{"formula": "Cu2NiGeO5", "sg": "C2/m", "xc": "r²SCAN+U with the gap of HSE06, with independent particles", "film's extinction coefficient k at 248 nm": 0.46, "film's refractive index n at 248 nm": 2.09}
{"formula": "Ru6Ca4O19", "sg": "I23", "xc": "r²SCAN with the gap of HSE06, with independent particles", "film's extinction coefficient k at 248 nm": 0.96, "film's refractive index n at 248 nm": 1.96}
{"formula": "CoFe7", "sg": "Im-3m", "xc": "r²SCAN, with independent particles", "film's extinction coefficient k at 248 nm": 2.69, "film's refractive index n at 248 nm": 1.14}
{"formula": "GaFeMn4", "sg": "C2/m", "xc": "r²SCAN, with independent particles", "film's extinction coefficient k at 248 nm": 2.33, "film's refractive index n at 248 nm": 1.82}
{"formula": "Cu3CoDy4", "sg": "Pmm2", "xc": "r²SCAN, with independent particles", "film's extinction coefficient k at 248 nm": 2.12, "film's refractive index n at 248 nm": 1.41}
{"formula": "Hf2PdSb3", "sg": "P-4m2", "xc": "r²SCAN, with independent particles", "film's extinction coefficient k at 248 nm": 2.83, "film's refractive index n at 248 nm": 2.23}
{"formula": "Zr2MnMgO6", "sg": "R3", "xc": "r²SCAN with the gap of HSE06, with independent particles", "film's extinction coefficient k at 248 nm": 0.17, "film's refractive index n at 248 nm": 2.26}
{"formula": "jacobsite (Fe2MnO4)", "xc": "r²SCAN+U with the gap of HSE06, with independent particles", "film's extinction coefficient k at 248 nm": 0.79, "film's refractive index n at 248 nm": 1.75}
{"formula": "SrHgPb", "sg": "P63mc", "xc": "r²SCAN+rVV10, with independent particles", "film's extinction coefficient k at 248 nm": 2.18, "film's refractive index n at 248 nm": 1.11}
{"formula": "Mn3LiO6", "sg": "C2/m", "xc": "r²SCAN with the gap of HSE06, with independent particles", "film's extinction coefficient k at 248 nm": 0.86, "film's refractive index n at 248 nm": 3.07}
{"formula": "Ga3Mn5", "sg": "Cmmm", "xc": "r²SCAN, with independent particles", "film's extinction coefficient k at 248 nm": 2.40, "film's refractive index n at 248 nm": 1.86}